* the gas-phase dissociation InMe2(vinyl) → InMe2 + C2H3: PBE0-D3(BJ)//ωB97X-D3(BJ) (remark: not checked against measurements) BDE at 0 K 2.94 eV
* gas-phase dissociation WCl5(OEt) → WCl5 + OEt: r2SCAN-D4//ωB97X-D3(BJ) (remark: not checked against measurements; a structure keeps a stray imaginary mode) BDE at 0 K 2.95 eV
* the gas-phase dissociation In(OMe)2 → In(OMe) + OCH3: PBE0-D3(BJ)//ωB97X-D3(BJ) (remark: not checked against measurements) BDE at 0 K 1.05 eV
* gas-phase dissociation InCl2(OtBu) → InCl(OtBu) + Cl: r2SCAN-D4//ωB97X-D3(BJ) (remark: not checked against measurements) BDE at 0 K 3.63 eV
* Pd–H bond in gas-phase PdH: r2SCAN-D4//ωB97X-D3(BJ) (remark: not checked against measurements) BDE at 0 K 2.64 eV
* reaction Mo(CO)4(PF3)(g) → Mo(CO)4(g) + PF3(g): B2GP-PLYP-D3(BJ)//ωB97X-D3(BJ) (remark: not checked against measurements) BDE at 0 K 1.65 eV
* gas-phase dissociation GaMe3(OMe2) → GaMe2(OMe2) + CH3: PBE0-D3(BJ)//ωB97X-D3(BJ) (remark: not checked against measurements) BDE at 0 K 3.22 eV
* gas-phase dissociation RuCpEt → RuEt + Cp: r2SCAN-D4//ωB97X-D3(BJ) (remark: not checked against measurements; a species has a lower, rearranged form) BDE at 0 K 4.10 eV
* gas-phase dissociation GaMe2(vinyl) → GaMe(vinyl) + CH3: PBE0-D3(BJ)//ωB97X-D3(BJ) (remark: not checked against measurements) BDE at 0 K 3.16 eV
* gas-phase dissociation Ge(vinyl)2 → Ge(vinyl) + C2H3: CCSD(T)//ωB97X-D3(BJ) (remark: not checked against measurements) BDE at 0 K 3.25 eV
* gas-phase dissociation MoO2(OEt) → MoO(OEt) + O: ωB97M-V//ωB97X-D3(BJ) (remark: not checked against measurements) BDE at 0 K 6.19 eV
* O atom loss from gaseous NbO(NH2) to form Nb(NH2): CCSD(T)//ωB97X-D3(BJ) (remark: not checked against measurements; some of this molecule's thresholds have a large triples correction) BDE at 0 K 7.46 eV
* gas-phase dissociation Hf(NMe2)2(OMe) → Hf(NMe2)(OMe) + NMe2: ωB97M-V//ωB97X-D3(BJ) (remark: not checked against measurements) BDE at 0 K 3.63 eV
* gas-phase dissociation MoCl(PMe3)2 → Mo(PMe3)2 + Cl: B2GP-PLYP-D3(BJ)//ωB97X-D3(BJ) (remark: not checked against measurements) BDE at 0 K 5.06 eV
* gas-phase dissociation InCl(OMe) → In(OMe) + Cl: r2SCAN-D4//ωB97X-D3(BJ) (remark: not checked against measurements) BDE at 0 K 2.23 eV
* the gas-phase dissociation HfEt(NMe2)3 → Hf(NMe2)3 + C2H5: ωB97M-V//ωB97X-D3(BJ) (remark: not checked against measurements) BDE at 0 K 3.29 eV